{"formula": "intermetallic Pd3Pt3In2", "sg": "Pmmm, #47", "xc": "r²SCAN", "Pd 4d contribution to N(E_F) in states per eV per Pd atom": 0.74, "Pt 5d contribution to N(E_F) in states per eV per Pt atom": 0.87, "In 5s contribution to N(E_F) in states per eV per In atom": 0.18, "In 5p contribution to N(E_F) in states per eV per In atom": 0.12}
{"formula": "CoTiTe2", "sg": "Cmce", "xc": "r2SCAN+rVV10", "net magnetization [μ_B/atom]": 0.24}
{"formula": "intermetallic ScHfAu6", "sg": "C2/m, #12", "xc": "r²SCAN", "volume [Å3/atom]": 18.0}
{"formula": "intermetallic Nb2VIr", "sg": "Ama2, #40", "xc": "r²SCAN", "absorption cross section per unit volume of a small sphere in water from 400 to 700 nm [μm²/μm³]": 9.9, "absorption cross section per unit volume of a small sphere in water from 700 to 1350 nm [μm²/μm³]": 2.9}
{"formula": "indium chromium selenide (InCr2Se4)", "sg": "Fd-3m, #227", "xc": "r²SCAN", "elastic constant C11 [GPa]": 81.6, "elastic constant C12 [GPa]": 61.5, "elastic constant C44 [GPa]": 32.6}
{"formula": "LiSrLaO3", "sg": "Pnma", "xc": "HSE", "computed direct gap E_g^dir [eV]": 4.83, "computed band-gap energy (incl. SOC) [eV]": 4.82}
{"formula": "EuGeS3", "sg": "P-1, #2", "xc": "r2SCAN+rVV10", "net magnetization [μ_B/atom]": 1.40}
{"formula": "Nb2W3Mo2", "sg": "C2/m", "xc": "r²SCAN", "spectral reflectance R(λ) at 450 nm [%]": 57, "spectral reflectance R(λ) at 550 nm [%]": 56, "spectral reflectance R(λ) at 633 nm [%]": 59, "spectral reflectance R(λ) at 650 nm [%]": 60}
{"formula": "hafnium zirconium bismuth arsenide (HfZrBiAs)", "sg": "P-3m1, #164", "xc": "r²SCAN", "minimum Hf–As interatomic distance [Å]": 2.66, "minimum Zr–As interatomic distance [Å]": 2.68, "minimum Hf–Bi interatomic distance [Å]": 3.00}
{"formula": "intermetallic ZrCoZn4", "sg": "Pmma, #51", "xc": "r²SCAN", "compression modulus [GPa]": 116}
{"formula": "zirconium palladium antimonide (ZrPdSb2)", "sg": "P4/nmm, #129", "xc": "r²SCAN", "D(E_F) with spin-orbit interaction [per eV per atom]": 0.27}
{"formula": "palladium telluride (Pd2Te3)", "sg": "R-3, #148", "xc": "r²SCAN", "minimum Pd–Te interatomic distance [Å]": 2.71}